Calculated properties

compound, theory, remark, n(1550 nm)
"amorphous As–Sb–Te–Se (26 at.% As, 31 at.% Sb, 11 at.% Te and 32 at.% Se)", r2SCAN with HSE06's shift, a learned potential made the glass, 4.152
"amorphous As–Te–Se (5 at.% As, 81 at.% Te and 14 at.% Se)", r2SCAN with HSE06's shift, a learned potential made the glass, 4.628
amorphous Ge25Te38Se37, r2SCAN with HSE06's shift, a learned potential made the glass, 3.207
"amorphous Ge–Sb–Te–Se (28 at.% Ge, 13 at.% Sb, 53 at.% Te and 6 at.% Se)", r2SCAN with HSE06's shift, a learned potential made the glass, 4.691
"amorphous Ge–Te–Se (47 at.% Ge, 23 at.% Te and 30 at.% Se)", r2SCAN with HSE06's shift, a learned potential made the glass, 4.056
amorphous Sb22As13P10Se55, r2SCAN with HSE06's shift, a learned potential made the glass, 3.123
"amorphous As–Sb–Se (23 at.% As, 20 at.% Sb and 57 at.% Se)", r2SCAN with HSE06's shift, a learned potential made the glass, 3.115
"amorphous In–Ge–As–Se (14 at.% In, 25 at.% Ge, 20 at.% As and 41 at.% Se)", r2SCAN with HSE06's shift, a learned potential made the glass, 3.769
"amorphous Ge–Sb–Se (41 at.% Ge, 23 at.% Sb and 36 at.% Se)", r2SCAN with HSE06's shift, a learned potential made the glass, 4.453
amorphous As–Te (12 at.% As and 88 at.% Te), r2SCAN with HSE06's shift, a learned potential made the glass, 4.944
amorphous Ge30Si23Sb9S38, r2SCAN with HSE06's shift, a learned potential made the glass, 3.296
amorphous Ag8Se92, r2SCAN with HSE06's shift, a learned potential made the glass, 3.111